First-principles data

Sn3GeO5 (P21), temperature: 300, carriers: holes, doping: 19 by AMSET in r2SCAN => p-type carrier mobility at 300 K computed with AMSET 10 cm² V⁻¹ s⁻¹, Seebeck coefficient calculated with AMSET at 300 K and a hole concentration of 10¹⁹ cm⁻³ 256 μV/K, p-type PF_max (AMSET, 300 K) 4.6 μW/(cm K²)
CuCd2GaTe4 (I-42m, tetragonal), temperature: 300, carriers: holes, doping: 19 by AMSET in r2SCAN with spin-orbit coupling => p-type carrier mobility at 300 K computed with AMSET 80 cm² V⁻¹ s⁻¹, Seebeck coefficient calculated with AMSET at 300 K and a hole concentration of 10¹⁹ cm⁻³ 294 μV/K, p-type PF_max (AMSET, 300 K) 25.6 μW/(cm K²)